DFT results

Within r2SCAN meta-GGA, Co1 N2 Sr2 (C2/m, monoclinic) is found to have a K/G of 2.07, a longitudinal sound velocity v$_L$ of 4.58 km s⁻¹, a sound velocity v$_T$ (shear mode) of 2.48 km s⁻¹, an average elastic wave velocity v$_m$ of 2.77 km s⁻¹, a θ$_D$ of 315 K and a minimum lattice thermal conductivity of 0.78 W/mK.
Cd1 N3 O6 Rb1 (R3, rhombohedral) was studied in r2SCAN meta-GGA, where its K/G equals 2.42, its longitudinal sound velocity v$_L$ equals 3.92 km s⁻¹, its sound velocity v$_T$ (shear mode) equals 2.02 km s⁻¹, its average elastic wave velocity v$_m$ equals 2.26 km s⁻¹, its θ$_D$ equals 279 K and its minimum lattice thermal conductivity equals 0.76 W/mK.
NaBC6H3F5 (P21) was studied in r²SCAN+rVV10, where its K/G equals 3.06, its longitudinal sound velocity v$_L$ equals 3.61 km s⁻¹, its sound velocity v$_T$ (shear mode) equals 1.72 km s⁻¹, its average elastic wave velocity v$_m$ equals 1.94 km s⁻¹, its θ$_D$ equals 261 K and its minimum lattice thermal conductivity equals 0.80 W/mK.
Within r2SCAN meta-GGA, Al1 La1 Rh1 (Pnma, orthorhombic) (remark: metallic, and in good metals electrons carry most of the heat) is found to have a K/G of 3.75, a longitudinal sound velocity v$_L$ of 4.16 km s⁻¹, a sound velocity v$_T$ (shear mode) of 1.85 km s⁻¹, an average elastic wave velocity v$_m$ of 2.08 km s⁻¹, a θ$_D$ of 225 K and a minimum lattice thermal conductivity of 0.57 W/mK.
Within r2SCAN meta-GGA, Cu1 Mg3 Pd1 Pt1 Y3 (P-6, hexagonal) (remark: metallic, and in good metals electrons carry most of the heat) is found to have a K/G of 3.12, a longitudinal sound velocity v$_L$ of 4.21 km s⁻¹, a sound velocity v$_T$ (shear mode) of 1.99 km s⁻¹, an average elastic wave velocity v$_m$ of 2.24 km s⁻¹, a θ$_D$ of 241 K and a minimum lattice thermal conductivity of 0.59 W/mK.
C1 Gd2 O7 Si1 (P-1, triclinic) was studied in r2SCAN meta-GGA, where its K/G equals 2.14, its longitudinal sound velocity v$_L$ equals 5.77 km s⁻¹, its sound velocity v$_T$ (shear mode) equals 3.10 km s⁻¹, its average elastic wave velocity v$_m$ equals 3.46 km s⁻¹, its θ$_D$ equals 452 K and its minimum lattice thermal conductivity equals 1.3 W/mK.
Bi1 In1 Ni1 (F-43m, cubic) was studied in r2SCAN meta-GGA (remark: metallic, and in good metals electrons carry most of the heat), where its K/G equals 2.77, its longitudinal sound velocity v$_L$ equals 3.52 km s⁻¹, its sound velocity v$_T$ (shear mode) equals 1.74 km s⁻¹, its average elastic wave velocity v$_m$ equals 1.95 km s⁻¹, its θ$_D$ equals 209 K and its minimum lattice thermal conductivity equals 0.50 W/mK.
B4 Nb3 Zr1 (Pmm2, orthorhombic) was studied in r2SCAN meta-GGA (remark: metallic, and in good metals electrons carry most of the heat), where its K/G equals 1.29, its longitudinal sound velocity v$_L$ equals 8.30 km s⁻¹, its sound velocity v$_T$ (shear mode) equals 5.12 km s⁻¹, its average elastic wave velocity v$_m$ equals 5.65 km s⁻¹, its θ$_D$ equals 736 K and its minimum lattice thermal conductivity equals 2.0 W/mK.
Os2 Pu1 (P6$_3$/mmc, hexagonal) was studied in r2SCAN meta-GGA (remark: metallic, and in good metals electrons carry most of the heat), where its K/G equals 5.00, its longitudinal sound velocity v$_L$ equals 3.81 km s⁻¹, its sound velocity v$_T$ (shear mode) equals 1.51 km s⁻¹, its average elastic wave velocity v$_m$ equals 1.71 km s⁻¹, its θ$_D$ equals 195 K and its minimum lattice thermal conductivity equals 0.55 W/mK.
Within r²SCAN+U, K3Ni2O4 (P21/m) is found to have a K/G of 2.36, a longitudinal sound velocity v$_L$ of 4.68 km s⁻¹, a sound velocity v$_T$ (shear mode) of 2.44 km s⁻¹, an average elastic wave velocity v$_m$ of 2.73 km s⁻¹, a θ$_D$ of 323 K and a minimum lattice thermal conductivity of 0.84 W/mK.
Nb1 Pd6 Sc1 (P4/mmm, tetragonal) was studied in r2SCAN meta-GGA (remark: metallic, and in good metals electrons carry most of the heat), where its K/G equals 2.09, its longitudinal sound velocity v$_L$ equals 5.41 km s⁻¹, its sound velocity v$_T$ (shear mode) equals 2.92 km s⁻¹, its average elastic wave velocity v$_m$ equals 3.26 km s⁻¹, its θ$_D$ equals 390 K and its minimum lattice thermal conductivity equals 1.0 W/mK.
V6O13 (C2/m) was studied in r²SCAN+U (remark: metallic, and in good metals electrons carry most of the heat), where its K/G equals 2.41, its longitudinal sound velocity v$_L$ equals 8.38 km s⁻¹, its sound velocity v$_T$ (shear mode) equals 4.33 km s⁻¹, its average elastic wave velocity v$_m$ equals 4.85 km s⁻¹, its θ$_D$ equals 641 K and its minimum lattice thermal conductivity equals 1.9 W/mK.
Pd4 Pt1 W1 (P2/m, monoclinic) was studied in r2SCAN meta-GGA (remark: metallic, and in good metals electrons carry most of the heat), where its K/G equals 2.74, its longitudinal sound velocity v$_L$ equals 4.73 km s⁻¹, its sound velocity v$_T$ (shear mode) equals 2.34 km s⁻¹, its average elastic wave velocity v$_m$ equals 2.63 km s⁻¹, its θ$_D$ equals 318 K and its minimum lattice thermal conductivity equals 0.86 W/mK.
Ca3 Rh1 (P6$_3$/m, hexagonal) was studied in r2SCAN meta-GGA (remark: metallic, and in good metals electrons carry most of the heat), where its K/G equals 1.99, its longitudinal sound velocity v$_L$ equals 3.83 km s⁻¹, its sound velocity v$_T$ (shear mode) equals 2.10 km s⁻¹, its average elastic wave velocity v$_m$ equals 2.34 km s⁻¹, its θ$_D$ equals 224 K and its minimum lattice thermal conductivity equals 0.46 W/mK.
In3Te4 (P-43m) was studied in r²SCAN+rVV10 (remark: metallic, and in good metals electrons carry most of the heat), where its K/G equals 7.50, its longitudinal sound velocity v$_L$ equals 2.05 km s⁻¹, its sound velocity v$_T$ (shear mode) equals 0.69 km s⁻¹, its average elastic wave velocity v$_m$ equals 0.78 km s⁻¹, its θ$_D$ equals 70 K and its minimum lattice thermal conductivity equals 0.17 W/mK.
Ba1 In1 Pt1 (P2$_1$3, cubic) was studied in r2SCAN meta-GGA (remark: metallic, and in good metals electrons carry most of the heat), where its K/G equals 4.71, its longitudinal sound velocity v$_L$ equals 2.76 km s⁻¹, its sound velocity v$_T$ (shear mode) equals 1.12 km s⁻¹, its average elastic wave velocity v$_m$ equals 1.27 km s⁻¹, its θ$_D$ equals 120 K and its minimum lattice thermal conductivity equals 0.28 W/mK.